| formula | case | method | remark | bond length O-Ga [Å] | bond length O-Ti (to the adsorbate) [Å] |
|---|---|---|---|---|---|
| bare amorphous InGaZnO4 substrate | surface O atom (bonded to Ga, and to Ti of the adsorbate; 0.3 Å above the adsorbate-free surface's top heavy atom) beside reacted Ti(NMe2)4 (split into C6H18N3Ti (on O and Zn) and C2H6N (on Ga)), adsorbate coverage of 0.86 per nm² | r2SCAN+rVV10 | one small patch, and a learned potential made the glass; other products may be lower | 1.86 | 1.75 |